Calculated properties

crystal  space group  case  functional  remark  ΔE$_f$ [eV]
Y$_8$GeP$_3$Te$_4$  R$\bar{3}$m  neutral tellurium self-interstitial (Te$_\text{i}$), 32-site supercell, all Δμ = 0 relative to the elemental phases  r²SCAN  -  3.0
ZrTi$_2$Sn$_2$S$_{10}$  P3m1  neutral vacant sulfur site (Va$_\text{S}$) (site 7 of 10), 45-site supercell, all Δμ = 0 relative to the elemental phases  rVV10  -  1.4
CsKAgSb  P2$_1$/m  neutral antimony self-interstitial (Sb$_\text{i}$), 32-site supercell, all Δμ = 0 relative to the elemental phases  r²SCAN  -  1.1
Pb$_2$CdSeTe$_2$  P$\bar{3}$m1  neutral cadmium-on-lead antisite (Cd$_\text{Pb}$), 24-site supercell, all Δμ = 0 relative to the elemental phases  GGA-PBEsol  -  0.3
Ca2Pt3AlGe4  P-4m2  neutral H interstitial, 30-atom cell, from the pure elements  HSE  doubtful: it includes the strain energy of another functional's geometry  0.4
ordered Ga$_{0.5}$Al$_{0.5}$Sb  P$\bar{4}$m2  neutral vacant antimony site (Va$_\text{Sb}$) (next to 2 Al and 2 Ga), 48-site supercell, all Δμ = 0 relative to the elemental phases  HSE  doubtful: it includes the strain energy of another functional's geometry  3.7
Sr$_2$ScPt$_4$Zn$_3$  P$\bar{4}$m2  neutral zinc-on-scandium antisite (Zn$_\text{Sc}$), 40-site supercell, all Δμ = 0 relative to the elemental phases  r²SCAN  -  0.9
Cs$_2$K$_2$HgAs$_2$  R$\bar{3}$m  neutral cesium-on-potassium antisite (Cs$_\text{K}$), 28-site supercell, all Δμ = 0 relative to the elemental phases  BLYP  doubtful: it includes the strain energy of another functional's geometry  0.1
Pt$_3$Pd$_3$Zn  P6$_3$/m  neutral oxygen at an interstitial site (O$_\text{i}$), 28-site supercell, all Δμ = 0 relative to the elemental phases  GGA-PBEsol  -  1.0
MgTiPdIn  P4mm  neutral Mg vacancy, 32-atom cell, from the pure elements  GGA-PBEsol  -  1.3
ordered InP$_{0.25}$Sb$_{0.75}$  R3m  neutral antimony self-interstitial (Sb$_\text{i}$), 32-site supercell, all Δμ = 0 relative to the elemental phases  HSE  doubtful: it includes the strain energy of another functional's geometry  2.3
LaPd$_4$Ag$_2$  I4/mmm  neutral vacant silver site (Va$_\text{Ag}$), 28-site supercell, all Δμ = 0 relative to the elemental phases  r²SCAN+SOC  doubtful: it includes the strain energy of another functional's geometry  1.5